Calculated properties

Compound, Space group, Case, Method, Remark, Result, experimental value
AlB2N3, "I-4m2, #119", "+2.25% biaxial strain in the (110) plane, other dimensions held", SevenNet-0 (machine-learned potential), -, "energy relative to the unstrained cell 14.19 meV/atom; mean in-plane stress, positive in tension 13.27 GPa", -
RbAcSeTe, R3m, on the lattice of KAcSeTe, DFT-HSE06, -, computed band gap 2.71 eV, -
CsKS, "P42/mmc, #131", -, SG4, -, elastic constant C13 9.40 GPa; elastic constant C33 30.63 GPa; elastic constant C44 2.66 GPa; Poisson's ratio (Hill average) 0.353; longitudinal speed of sound in a polycrystal 2.855 km/s; transverse speed of sound in a polycrystal 1.360 km/s, -
RhCd2, "P4/mmm, #123", -, DFT-r2SCAN, -, volume 20.7 Å³ per atom, -
ZnRh2Ga, "Fm-3m, #225", -, AM05, without LO-TO splitting, highest zone-center phonon frequency 227 cm⁻¹, -
Sr2CaInC, "P4/mmm, #123", -, DFT-HSE06, -, volume 30.9 Å³ per atom, -
SnSe, P21/m, -, AFQMC, -, cohesive energy 3.474 eV/atom, "SnSe (Pnma): cohesive energy = 619 kJ/mol, or 3.21 eV per atom (heats of formation)"
Nb3C2, "P4/mbm, #127", -, DFT-PBEsol, -, formation energy -0.27 eV per atom, -
K2MgPbTe4, "I-42m, #121", -, DFT-HSE06, -, computed band gap 0.84 eV, -
Ag2GaAlO4, "I-4, #82", -, DFT-HSE06, -, volume 13.2 Å³ per atom, -
Cs2AgRhCl6, "P-3m1, #164", -1% biaxial strain in the (10-10) plane, PET-OMAD-S (machine-learned potential), -, volume 27.9 Å³ per atom, -
Hf3Se2, "I4/mmm, #139", -, r2SCAN+D3(BJ), -, volume 21.0 Å³ per atom, -
Pb2MgSSe2, "Imm2, #44", -0.75% uniaxial strain along [100], PET-OMat-S (machine-learned potential), -, "energy relative to the unstrained cell 0.283 meV/atom; uniaxial stress, positive in tension -0.467 GPa", -
Rb2Li2Cd2SeS3, C2, -, DFT-PBEsol, -, hole mass (harmonic mean over directions) 0.631 m_e; shear modulus (Hill average) 13.63 GPa; Young's modulus (Hill average) 34.87 GPa; highest zone-centre vibration of the computed cell 361.4 cm⁻¹; energy of mixing from RbLiCdS2 and RbLiCdSe2 in the I-4m2 structure 2.575 meV/atom; Poisson's ratio (Hill average) 0.279, -
TaVPd2Si4, "P4/mmm, #123", -, DFT-PBEsol, without LO-TO splitting, highest zone-center phonon frequency 351 cm⁻¹, -
SrMgZn2Ge2, "P-3m1, #164", -2.4% biaxial strain in the (0001) plane, DFT-HSE06, -, computed band gap 0.00 eV, -